[DFT (PBEsol)] 4H-SiC, Ag_{C} defect, polytype 4H, h site of the C sublattice, defect charge +3 (remark: from a small supercell, whose images affect the defect strongly): minimum principal value of the onsite force-constant tensor Φii of the silver atom = 11.7 eV/Å², Ag self-force constant in the principal direction of intermediate stiffness = 11.7 eV/Å², on-site spring constant k_max of silver in the direction of greatest stiffness = 13.5 eV/Å²
[r2SCAN-D4/SMD//B3LYP-D4] breaking of the silicon-silicon bond in Si(SiH3)2(OH)-SiH3 (a molecular model of silicon) by the NH2O⁻ ion in water, 3 additional explicit water molecules, 1 M etchant, associative mechanism (remark: this method missed its lab check): effective activation Gibbs energy at 25 °C (maximum rise above the lowest preceding minimum, reactants included) = 52.1 kJ/mol, decadic logarithm of the Eyring–Polanyi rate per bond in s⁻¹ at 25 °C with etchant at 1 mol dm⁻³ = 3.7
[r2SCAN meta-GGA] PbSc3C (space group #221), r2SCAN-relaxed structure: ballistic conductance per unit area across the (001) plane = 0.393 ×10¹⁵ S/m², ballistic conductance per unit area across the (110) plane = 0.362 ×10¹⁵ S/m², ballistic conductance per unit area across the (111) plane = 0.361 ×10¹⁵ S/m²
[rev-vdW-DF2] Zn12Sc (space group #139) (remark: not checked against measurements): enthalpy of formation at 298 K (harmonic approximation) = -0.134 eV atom⁻¹
[rev-vdW-DF2] bare Mo(110) surface, ordered monolayer of the amine C18H39N (R-NH2 → RNH2*, R = octadecyl), molecular coverage 4.77 nm⁻², 1 per periodic cell (remark: this kind of calculation missed its lab check): monolayer thickness (top atom of the uncoated surface to top atom of the molecules, excluding H) = 22.1 angstrom
[a collision-limit estimate on ωB97M-V//PBE0-D3(BJ)] gas-phase reaction Sn(hmds)2 → Sn(hmds) + hmds, hmds: bis(trimethylsilyl)amido (remark: not checked against measurements): log10(k∞,max/s⁻¹) at 200 °C = -13.8, log10(k∞,max/s⁻¹) at 300 °C = -7.4, log10(k∞,max/s⁻¹) at 400 °C = -3.0
[ωB97M-V//r2SCAN+rVV10] β-ZrF4(100) slab, reaction Zr(CO)2* + 4 F* → Zr vacancy + ZrF4(CO)2(g) at a top Zr atom (originally bonded to 6 F), 1.54 nm² slab cell (remark: not checked against measurements): E_des of the etch product = 3.70 eV
[CCSD(T)//ωB97X-D3(BJ)] electron-impact fragmentation of NbH2 gas into the cation NbH⁺ and the atomic anion H⁻ (remark: not checked against measurements): thermodynamic threshold energy at 0 K = 9.05 eV
[r2SCAN meta-GGA] amorphous In-Ga-Zn oxide (In:Ga:Zn = 1:4:1), O atom (bonded to 3 Ga; 3.27 Å from the defect) at an O vacancy (charge 0; the missing O was bonded to 3 Ga; nearest metals Ga at 1.6 Å, Ga at 1.7 Å, Ga at 2.4 Å, Ga at 2.8 Å and Ga at 3.2 Å) (remark: such values missed their lab check; a learned potential made the glass): electric quadrupole coupling constant C_Q of the O-17 nucleus = 5.90 MHz, quadrupolar asymmetry = 0.55
[PBE0-D3(BJ)//ωB97X-D3(BJ)] the gas-phase dissociative electron attachment e⁻ + MoO2Cl2(NHMe2) → MoO2Cl(NHMe2) + Cl⁻ (remark: not checked against measurements): thermodynamic threshold energy at 0 K = -0.18 eV
[PBE0-D3(BJ)//ωB97X-D3(BJ)] gas-phase dissociative electron attachment e⁻ + ZrCl(OMe)3 → ZrCl(OMe)2 + OCH3⁻ (remark: not checked against measurements): thermodynamic threshold energy at 0 K = 3.32 eV
[PBE0-D3(BJ)//ωB97X-D3(BJ)] product adduct in the gas-phase ligand-exchange reaction of SiF4 with Al(C2H5)3 to give SiF3CH2CH3 and Al(C2H5)2F, 2S+1 = 1 (remark: not checked against measurements): 298 K enthalpy referenced to the isolated reactants = -119.9 kJ/mol
[r2SCAN+rVV10 with HSE06 band edges] monoclinic As2Se3 (space group #14), Br_{Se} defect, 4e position, CN = 2 (As), average neighbour distance 2.43 Å (remark: this method missed its lab check): most positive stable charge state = 1 e, q_min (lowest stable charge state) = -1 e
[ωB97M-V//ωB97X-D3(BJ)] gas-phase reaction PbH3⁻ → PbH2 + H⁻ (remark: not checked against measurements): dissociation energy at 0 K = 2.75 eV
[r2SCAN meta-GGA] a-InGaZnO4 (low density, 4.75 g/cc), In atom (with a share of the trapped electrons; neighbours O at 2.12, 2.18 and 2.30 Å; nearest metal Ga at 3.04 Å; 1.62 Å from the defect) at an O vacancy (charge 0; the missing O was bonded to 3 In and 1 Ga; nearest metals In at 1.6 Å, In at 2.2 Å, In at 2.5 Å, Ga at 2.6 Å and Zn at 3.4 Å) (remark: such values missed their lab check, which had only other elements; a learned potential made the glass): QCC C_Q for In-115 = -381 MHz, quadrupolar asymmetry = 0.76
[one-shot HSE06 on r2SCAN+rVV10 orbitals and geometries] a free-standing (001) film of 8 cation layers cut from antipolar orthorhombic (Pbca) Hf0.5Zr0.5O2, indexed on a 10.0 × 5.2 × 5.1 Å cell, Hf and Zr in alternate planes, bare (remark: not checked against measurements): specific surface energy (mean of both faces) = 1.75 J/m², energy with respect to the bulk monoclinic (P21/c) phase = 412.6 meV per cation, parent bulk phase energy with the monoclinic (P21/c) bulk set to zero = 55.1 meV per cation
[scalar-relativistic MP2] isolated Ne⁰–Pb⁰ atom pair, energies in the center-of-mass system, classical scattering by the repulsive branch of the lowest state identified (remark: not checked against measurements): transport cross section at 100 eV = 3.79 Å², transport cross section at 300 eV = 2.29 Å², transport cross section at 1000 eV = 1.16 Å², transport cross section at 3000 eV = 0.573 Å²
[HSE06 hybrid DFT] o-phase HfO2(100) on an amorphous SiO2 layer, added O atom (bonded to 2 Si at 1.60 Å with an angle of 136°; 6.1 Å into the amorphous SiO2 from the interface) at interstitial O (charge 0; 6.2 Å into the amorphous SiO2 from the interface) in a stack (remark: one small model of the interface): oxygen partial atomic charge (IAO scheme, ground state) = -0.90 e
[r2SCAN+rVV10] (101)-oriented alpha-cristobalite SiO2 with a silanol number of 4.9 OH/nm2 (all single silanols), reaction O-SiH2(NEt2)* + OH → O-SiH(NEt2)* + H2O (hydrogen abstraction by a radical; following O-H* + SiH2(NEt2)2 → O-SiH2(NEt2)* + HNEt2; the grafted Si is bonded to one O of the surface), A_cell = 1.63 nm² (remark: not checked against measurements): reaction energy with reactants and products at infinite separation = -1.21 eV, reaction energy from isolated reactants to adsorbed products (before desorption) = -1.85 eV, gaseous product desorption energy = 0.64 eV
[HSE06-D3(BJ)//r2SCAN+rVV10] (100) face of MgO with no preadsorbed species, etch step SF4(g) → F (on 1 Mg) + SF3 (on 2 Mg and 1 O) (SF4 breaking its S-F bond), A_cell = 1.41 nm²: calculated HOMO–LUMO gap of the thin slab before the step, including surface states = 4.87 eV, E_HOMO − E_vac of the slab before reaction = -6.11 eV, vacuum-referenced lowest unoccupied eigenvalue of the slab prior to the step = -1.24 eV, calculated bandgap of the thin slab with surface states in the adsorbed-product configuration = 4.82 eV
[r2SCAN-D4//ωB97X-D3(BJ)] gaseous CBrI3, name: bromotriiodomethane (remark: not checked against measurements): adiabatic IP (cation undergoes rearrangement) = 8.80 eV, vertical electron affinity = 1.74 eV, EA_ad = 2.36 eV, E(neutral) − E(anion) at the anion's equilibrium geometry = 2.78 eV
[ωB97X-D3(BJ)] gaseous Ru(MeCp)⁻, triplet, anion of: (methylcyclopentadienyl)ruthenium (remark: a ground state's spin is unsure): zero-point vibrational energy = 2.985 eV
[HSE06 hybrid DFT] O adatom on a freestanding BiOCl monolayer (remark: the same atoms are lower as another defect; a charge between them is left out, and may be lower; such values missed their lab check): transition level ε(+2/0) measured from the VBM = 0.97 eV, transition level ε(+2/0) measured down from the CBM = 2.80 eV, (+2/0) transition level referenced to vacuum = -7.21 eV
[r2SCAN with semicore states] amorphous gallium-zinc oxide (1:5 Ga:Zn), O atom (bonded to 4 Zn at 1.95 to 2.03 Å), defect-free quenched configuration #2 (remark: such values missed their lab check; a learned potential made the glass; the sign means little, as η is near 1): electric quadrupole coupling constant C_Q of the O-17 nucleus = -2.24 MHz
[HSE06-D3(BJ)//r2SCAN+rVV10] amorphous HfO2 with 6.7 OH per nm², inhibitor layer of (dimethylamino)trimethylsilane (bound by SiMe3(NMe2) + H* → SiC3H9* + C2H7N), 1.19 nm² cell (remark: r2SCAN+rVV10 missed its lab check on layers' densities and losses; one patch of a glass that a learned potential made; sensitive to the site): saturation coverage, until sites run out or further molecules gain over 0.5 eV less than the first = 2.5 molecules per nm²
[LAK with a full core hole on r2SCAN geometries] amorphous In-Ga-Zn oxide (In:Ga:Zn = 2:1:2), mean spectrum of 8 random O atoms, defect-free, quenched sample 3, 1 eV broadening, energy scale calibrated to ZnO's measured peak (remark: such values missed their lab check; a learned potential made the glass): oxygen K-edge photoabsorption onset (defined by σ reaching 0.25 Mb) = 531.90 eV, E_centroid (O K-edge XAS, 528–548 eV) = 538.52 eV, energy of the absorption maximum in the single-peaked O K-edge spectrum = 534.8 eV
[PBE0-D3(BJ)/SMD//B3LYP-D4 with no outer waters] the aqueous half-reaction [VOF3(OH)(H2O)]⁻ + H⁺ + e⁻ ⇌ [VOF3(H2O)]⁻ + H2O (remark: the same calculation in ωB97M-V/SMD missed its lab check; the method's mean absolute error on like measurements is 0.38 V): standard half-cell reduction potential versus SHE = 1.08 V
[DFT (PBEsol)] rutile TiO2 with 2 Y for Ti and 1 O vacancy in 8 formula units, lowest arrangement found, (101) film clamped to the lattice of SnO2, space group P1, the ideal rutile cell's axes (remark: not checked against measurements; undoped rutile TiO2 comes out much too soft; includes local shifts around the defects): average polar displacement of Ti along a = 0.083 angstrom, b component of the average Ti polar displacement = 0.083 angstrom, polar displacement parallel to c averaged over titanium sites = 0.003 angstrom, polarization P from ionic displacements and formal charges = 9.8 μC cm⁻²
[transition-state theory on r2SCAN+rVV10] amorphous Al2O3 with 7.2 OH per nm², reaction O-H* + MoCl5 → O-MoCl4* + HCl at a full inhibitor layer of benzotriazole (bound by benzotriazole + OH* → C6H4N3* + H2O; 3.6 per nm²), 1.11 nm² cell, gas at 10 Pa (remark: not checked against measurements; a structure isn't fully relaxed; from a constrained structure, not a true saddle; one patch of a glass that a learned potential made; the slab has a lower form; with estimated vibrations): log10 A (s⁻¹), reaction from the adsorbed state, 400 °C = 10.3, log10[k(400 °C)/s⁻¹] for the adsorbed precursor state reacting = -19.4
[PBEsol on r2SCAN+rVV10 geometries] (Sb, N) co-doped rutile TiO2 with 2 Sb replacing Ti and 2 N replacing O in 8 formula units, energetically preferred among the configurations studied, free of stress, space group No. 44 (Imm2), a ≤ b (ideal rutile host axes) (remark: not checked against measurements): average oxygen Born charge along a = -2.92 e, mean O BEC along b = -2.92 e, average Born effective charge of O along the c axis = -3.42 e, average nitrogen Born charge along a = -2.67 e, mean N BEC along b = -2.67 e, average Born effective charge of N along the c axis = -3.29 e
[DFT (PBEsol)] Fe (space group #229), (110) cleavage with Ge replacing Fe atoms at the fracture plane, 1 Ge per 4 primitive in-plane unit cells (planar density 4.55 × 10¹⁴ cm⁻²), electrically neutral cell, fracture plane between layers initially 1.97 Å apart: cleavage stress σ at an opening of 0.25 Å (unrelaxed) = 27.6 GPa, cleavage stress σ at an opening of 0.45 Å (unrelaxed) = 34.6 GPa, cleavage stress σ at an opening of 0.53 Å (unrelaxed) = 35.1 GPa, cleavage stress σ at an opening of 0.65 Å (unrelaxed) = 34.3 GPa, cleavage stress σ at an opening of 0.9 Å (unrelaxed) = 29.3 GPa, cleavage stress σ at an opening of 1.4 Å (unrelaxed) = 17.3 GPa
[r2SCAN+rVV10//rev-vdW-DF2] the reaction CH2CHCH* → CHCHCH* + H* on Co/Si-terminated CoSi2(110) (remark: the same calculation in rev-vdW-DF2 missed its lab check): ETS − EIS, with the adsorbed reactant as initial state = 0.87 eV